Simulation summary

## Br2 Cl1 I1 Zn1 (No. 15)
r2SCAN+rVV10 results
density: 3.92 g/cm³
energy above competing phases: 33 meV/atom
cohesive energy: 2.18 eV/atom

## KAgBeF4 (I-4)
r2SCAN+rVV10 results
density: 3.79 g/cm³
energy above competing phases: 82 meV/atom
cohesive energy: 4.34 eV/atom

## Ba5 Cl4 Se3 (No. 166)
r2SCAN+rVV10 results
density: 4.32 g/cm³
energy above competing phases: 35 meV/atom
cohesive energy: 4.72 eV/atom

## Ru1 Sn2 Y1 (No. 63)
PBEsol results
density: 8.41 g/cm³
states at Fermi level: 0.40 per eV per atom

## Ni1 Sb1 V1 (No. 194), no spin
r²SCAN results
density: 8.76 g/cm³
cohesive energy: 4.03 eV/atom
states at Fermi level: 1.085 per eV per atom

## lead chloroiodide (No. 129)
r2SCAN+rVV10 results
density: 6.74 g/cm³
energy above competing phases: 15 meV/atom
cohesive energy: 3.05 eV/atom

## O1 Zr2 (No. 164)
r²SCAN results
density: 6.84 g/cm³
energy above competing phases: 74 meV/atom
states at Fermi level: 0.29 per eV per atom

## Be2 Pd1 Ru1 (No. 225)
r²SCAN results
density: 8.61 g/cm³
states at Fermi level: 0.45 per eV per atom

## rosiaite-type calcium metaantimonate
r2SCAN+rVV10 results
density: 5.30 g/cm³
energy above competing phases: -65 meV/atom
cohesive energy: 4.90 eV/atom

## B1 Be1 Zr1 (No. 194)
r²SCAN results
density: 5.24 g/cm³
energy above competing phases: 15 meV/atom
cohesive energy: 5.86 eV/atom
states at Fermi level: 0.37 per eV per atom

## As2 Ba1 Ge1 O8 (No. 12)
r²SCAN results
density: 4.82 g/cm³
energy above competing phases: -2 meV/atom
cohesive energy: 4.76 eV/atom

## As1 Pd1 (No. 194)
r2SCAN+rVV10 results
density: 8.74 g/cm³
energy above competing phases: 74 meV/atom
cohesive energy: 4.05 eV/atom
states at Fermi level: 0.42 per eV per atom